Computed values

formula, symmetry, method, remark, energy of formation [eV/atom]
Ti2AlN3, No. 186, GGA-PBE, -, -1.3
Sn2Ge5Si5, P3m1, DFT-LDA, doubtful: it includes the strain energy of another functional's geometry, 0.1